* CsCl-type lithium auride (space group No. 221): r2SCAN meta-GGA net magnetic moment 0.00 μB per atom
* monoclinic LiTi5N6 (space group No. 12): r2SCAN meta-GGA formation energy -1.83 eV per atom